Calculated properties

When C dopant replacing Si at the Frank partial bounding an intrinsic stacking fault in elemental silicon (Fd3̄m) (Burgers vector 1/3⟨111⟩, line along ⟨110⟩, fault plane (111), core structure: 5/7 ring, with every atom fourfold, one defect per 15.4 Å of line) is calculated with HSE06 on r2SCAN geometries (remark: the same calculation in r2SCAN missed its lab check), the binding energy to the dislocation (positive if they attract, charge 0) is 1.74 eV.